Formula; Symmetry; System; Functional; Remark; Result; experimental value
Ni3Sn4 (110) surface; C2/m, monoclinic; 3.9 Å film; optB88-vdW; doubtful: it includes the strain energy of another functional's geometry; surface energy 1.2 J/m2; -
TiVSi4; Amm2; (010) surface, 5.2 Å film; r²SCAN; -; surface energy 2.0 J/m2; -
ThCr2Si2-type BaRu2As2; -; -; PET-OMat-S (machine-learned potential); -; volume 22 Å³/atom; -
Na3Ag2F5; Immm, orthorhombic; point defect O(F) (site 1 of 3), 20% O; PBE; doubtful; "net spin moment of the cell 0.388 μB; largest spin moment on one atom 0.231 μB"; -
Ba3TaTi2O9; P-3m1; As substituting for O (next to 2 Ti), 1 in 18; PBE; -; density of states within about 0.4 eV of the Fermi level 0.166 states/eV per atom; -
BiInO3; Pnma; (100) surface, 6.1 Å film; PBE; -; ionization energy 5.7 eV; -
Si7C; P-43m, cubic; -; GFN1-xTB (tight binding); -; volume 19 Å³/atom; -
GePbN2O; Cm; -; PBEsol+D3(BJ); doubtful: it relaxed to a cell whose proportions differ from the given one's by over 8%; mean electron effective mass 0.16 m_e; -
CsCrS2 (11-20) surface; R-3m, rhombohedral; 7.3 Å film; PBEsol; -; largest spin moment on one atom 2.788 μB; -
HfSeTe; P3m1, trigonal; ultrathin sheet, 2 layers; vdW-DF-cx; -; density of states within about 0.2 eV of the Fermi level 0.198 states/eV per atom; -
NaAlGe (100) surface; P4/nmm, tetragonal; 6.3 Å film; SCAN; -; work function 3.7 eV; -
MgCdZnO3; Cm, monoclinic; point defect Ag(Cd) (site 1 of 2), 16.7% Ag; HSE06; -; "calculated gap between filled and empty levels 1.247 eV; net spin moment of the cell 1 μB; largest spin moment on one atom 0.372 μB"; -
GeIn2Te4; -; point defect As(Te) (3-fold site) in a sheet, 1 in 16; r²SCAN; -; density of states within about 0.4 eV of the Fermi level 0.257 states/eV per atom; -
PdNiGe (010) surface; Amm2, orthorhombic; 11.1 Å film; PBE; -; density of states within about 0.2 eV of the Fermi level 0.400 states/eV per atom; -
LaAgF4 (11-20) surface; R-3m, rhombohedral; 6.2 Å film; PBEsol+D3(BJ); -; surface energy 0.8 J/m2; -
SnZnSe2; R3m, rhombohedral; ultrathin sheet, 1 layer; HSE06@PBE; doubtful; ionization energy 6.7 eV; -
NaPSe2; C2/m, monoclinic; neutral point defect P(Se) (4-fold site), 32-atom cell; r²SCAN; -; largest shift of a host atom 0.236 Å; -
VOF; Pmmn, orthorhombic; -; PBE+D3(BJ); -; "lattice constant a 3.118 Å; lattice constant b 3.828 Å; density 4.266 g/cm³; mean distance to the nearest neighbour 1.969 Å"; VOF (rutile, P42/mnm): density 4.41 g/cm³ (X-ray density, X-ray cell)
scheelite-type AgTcO4; -; -; r²SCAN; -; formation energy -1.2 eV/atom; -
Li3MnO2F2; Cmmm; Cd substituting for Mn, 1 in 4; PBEsol; doubtful: the moment doesn't fit the electron count, so bands are partly filled on this k-mesh; "net spin moment of the cell 4.875 μB; largest spin moment on one atom 3.554 μB"; -
HfPtS4; P2/m, monoclinic; ultrathin sheet, 3 layers; LDA; doubtful: the cells may differ in a second way, such as a distortion that only some of them made, so their differences needn't come from the stated change; ionization energy 6.2 eV; -
GaInAsSb (11-20) surface; R3m, rhombohedral; 4.3 Å film; PBE; doubtful: it includes the strain energy of another functional's geometry; surface energy 0.3 J/m2; -
Cd3ZnTe2Se2; Amm2, orthorhombic; -; PET-OMAD-S+D3(BJ) (machine-learned potential); -; formation energy -0.4 eV/atom; -
TiVTe4; P2/m, monoclinic; -; r2SCAN+D3(BJ); -; "density of states within about 0.2 eV of the Fermi level 0.409 states/eV per atom; spin polarisation near the Fermi level 46.13 %; largest spin moment on one atom 1.693 μB"; -